Formula & Space group & Functional & Mean interband ε2 from 800 to 2500 nm \\
\hline
Ta3Sn & P4/mmm & DFT (r2SCAN) & 35 \\